{"formula": "Y2NO", "sg": "R-3m, #166", "case": "Cl on the N site, sublattice concentration 1/7", "xc": "r2SCAN meta-GGA", "a [angstrom]": 3.456, "lattice parameter c [angstrom]": 16.93, "mean dopant-site bond length (CN = 6) [angstrom]": 2.586, "relative change in volume per atom [%]": 2.707}